Simulation summary

compound; symmetry; system; measured; theory; remark; theoretical E_gap [eV]
In₂Ga₂STe₅; Cm; -; -; r2SCAN; -; 0.23
ZnSe; P4₂/mnm; -; ZnSe (F-43m): band gap 2.7 eV (p-type); PBEsol; -; 1.39
SrGeF; -; (112̄0) slab, about 8 Å thick (on the ordered crystal's own axes), with Pb for the outermost Ge; -; HSE06; doubtful; 0.56
MnCu₂Ga; Fm3̄m; (110)-oriented surface, 8.3 Å film; -; HSE06; -; 0.00
Ba₄Mo₂S₇O; C2/m; -; -; HSE06; doubtful: a missing or small moment may come from starting with too little spin, or none; 0.00
Cs₂BaCd₂Se₄; C2/m; (010)-oriented surface, 6.7 Å film; -; r2SCAN; -; 0.90
RhAuCuZn; F4̄3m; -; -; HSE12s; -; 0.00
Cd₂Ga₈P₈SeS; Pm; -; -; HSE12s; -; 2.30
β-USi₂; P6/mmm; -; -; HSE06; -; 0.00
Heusler ZrNi2Ga; Fm-3m; -; band gap 0 eV (L2_1 Heusler, a metal, no gap); AM05; -; 0.00
Sr3Mg2; P4/mmm; -; -; HSE06; -; 0.00
HfZr3S8; P2/m; sheet, 1 layer; -; HSE03; -; 1.84
ScIr₂Ga₄; R3̄m; (0001)-oriented surface, 13.8 Å film; -; HSE06; -; 0.00
YPt₂Sn; P6₃/mmc; -; -; HISS; -; 0.00
WMn₂Al; Fm3̄m; (110)-oriented surface, 6.2 Å film; -; PBEsol; -; 0.00
Mg₂CdS₂Se; Cmc2₁; -; -; r2SCAN; -; 2.95
hcp Al; -; -; Al (Fm-3m): band gap 0 eV (a metal, no gap); TASK; -; 0.00
BaAlSiF; P4/nmm; (101) surface, 11.5 Å film; -; HSE12+SOC; -; 0.42
Zn₂HgS₃; P1; -; -; r²SCAN+D3(BJ); -; 1.17
Ge2STe; P21/m; -; -; HSE06; -; 0.80
CoGe₂; C2/m; (100)-oriented surface, 7.2 Å film; bulk CoGe2 (phase not stated): band gap 0 eV (metallic, no gap); HISS; -; 0.00
Ge₄Se₃Te; P2₁/m; nanosheet, 1 layer; -; r2SCAN; -; 1.33
NiAl₂; I4/mmm; (100)-oriented surface, 4.0 Å film; -; HSE06; -; 0.00
KBiSSe; R3m; -; -; HSE12s; -; 1.88
MgIn2Po4; I-42m; (101) surface, 17.1 Å film; -; HSE06; -; 0.92
YAgAl; P6̄m2; (112̄0)-oriented surface, 11.4 Å film; -; HSE06; -; 0.00
Ir₄Pt₅; I4/mmm; (110)-oriented surface, 11.7 Å film; -; HSE12s; -; 0.00
CaPdBN; P4/nmm; -; -; PBEsol; -; 0.00
Ir₅Rh₄; Immm; -; -; HSE06; -; 0.00
TiGeO₄; C2/m; (100)-oriented surface, 14.0 Å film; -; PBEsol; -; 2.02
DyTiGe; -; (001) slab, about 8 Å thick, with Sc for the outermost Dy; -; HSEsol; -; 0.00
TiNb₂Si₆; C222; -; -; HSE03; -; 0.00